Computed values

Task: estimate the ωB97M-V/SMD//B3LYP-D4 with no outer waters result for the aqueous conversion of [Y(C3H2O4)(H2O)5]⁺ (capped trigonal prismatic, singlet, ligand bound by 2 carboxyl O) to [Y(C3H2O4)(H2O)7]⁺ (square antiprismatic, singlet, ligand bound by 1 carboxyl O) (balanced by liquid water; ligand, in any protonation state: malonate) (remark: not checked against measurements).
Answer: Gibbs energy change under standard-state conditions at 25 °C 14.0 kJ mol⁻¹